| crystal | space group | system | theory | remark | result |
|---|---|---|---|---|---|
| BeZnO₂ | C2/m | - | DFT-PBEsol | - | volume 10.2 Å³ per atom |
| ZnSnO₃ | Ibam | - | DFT-PBE | doubtful | hole mass (harmonic mean over directions) 2.605 m_e |
| W₃MoO₁₂ | I4mm | - | DFT (LDA) | - | theoretical smallest direct gap 0.321 eV |
| wurtzite SiGe | - | +3% biaxial strain in the (0001) plane | revPBE | - | lowest optical phonon at the zone centre (negative if imaginary) 63.43 cm⁻¹ |